At the transition-state theory on r2SCAN+rVV10 level, the reaction O-H* + HBpin → O-B(pin)* + H2 (HBpin = pinacolborane) on amorphous SiO2 with 4.1 OH per nm² (1.45 nm² cell, gas at 10 Pa) (remark: this method missed its lab check on sticking probabilities; one patch of a glass that a learned potential made; the slab has a lower form) shows a log10(net TOF / s⁻¹) at 150 °C, without competing reactions of -3.9, a log10(net TOF / s⁻¹) at 250 °C, without competing reactions of -3.5, a log10(net TOF / s⁻¹) at 350 °C, without competing reactions of -3.3 and a log10(net TOF / s⁻¹) at 450 °C, without competing reactions of -3.1.